{"formula": "BaPd2Cu3 intermetallic", "sg": "No. 191", "xc": "DFT (r2SCAN)", "lattice constant a [Å]": 5.424, "lattice constant c [Å]": 4.163}
{"formula": "BeSiSb2", "sg": "I-42d", "case": "B substituting for Si, 1 in 8", "xc": "DFT (r2SCAN)", "lattice constant a [Å]": 5.761, "lattice constant c [Å]": 11.60, "mean distance from the doped site to its 4 nearest neighbours [Å]": 2.341, "change in volume per atom [%]": -2.584}